Calculated properties

- NaAg2ZnF6 in P21/c: r²SCAN E_form -2.0 eV/atom
- La2Pd4GeP3 in P4mm: r²SCAN CIE L* 73, a* value -3, b* 1, C* value in CIELAB color space 3